Compound  Symmetry  System  Functional  Remark  Result
NiAgCu₂  I4/mmm, #139  (100) facet, film thickness 5.6 Å  WC  doubtful  density of states within about 0.2 eV of the Fermi level 0.606 states/eV per atom
L21 ScCu₂Ga  -  -  GGA-PBEsol  -  density of states within about 0.2 eV of the Fermi level 0.338 states/eV per atom; mean Fermi velocity 6.148 10⁵ m/s
Nb₂Al₃  C2/m, #12  (001) facet, film thickness 14.3 Å  r²SCAN  -  density of states within about 0.2 eV of the Fermi level 0.669 states/eV per atom
RuPt4Pd  P4/mmm  (110) surface, 7.7 Å film  MS-B86bl  -  density of states within about 0.2 eV of the Fermi level 1.397 states/eV per atom
HfTi2Sb  Cmcm  (110) surface, 7.6 Å film  GGA-PBEsol  -  density of states within about 0.2 eV of the Fermi level 1.370 states/eV per atom
CaSc₄Zn₅  P4/mmm, #123  (110) facet, film thickness 9.5 Å  r²SCAN  -  density of states within about 0.2 eV of the Fermi level 0.897 states/eV per atom
Au2Ga2Sn  P63/mmc  (0001) surface, 6.4 Å film  GGA-PBEsol  doubtful  density of states within about 0.2 eV of the Fermi level 0.573 states/eV per atom
2H-Au  -  (11-20) facet, film thickness 4.3 Å  HSE  doubtful  density of states within about 0.2 eV of the Fermi level 0.253 states/eV per atom
IrPt2B2  C2/m  -  WC  -  density of states within about 0.2 eV of the Fermi level 0.308 states/eV per atom
Sc₄AgZn₂Al  R-3m, #166  (10-10) facet, film thickness 6.8 Å  r²SCAN  -  density of states within about 0.2 eV of the Fermi level 0.938 states/eV per atom
Y₄CTe₂  C2/m, #12  (001) facet, film thickness 14.6 Å  GGA-PBEsol  -  density of states within about 0.2 eV of the Fermi level 0.671 states/eV per atom
Hf2CSe  R3m  (11-20) surface, 6.8 Å film  GGA-PBEsol  -  density of states within about 0.2 eV of the Fermi level 0.444 states/eV per atom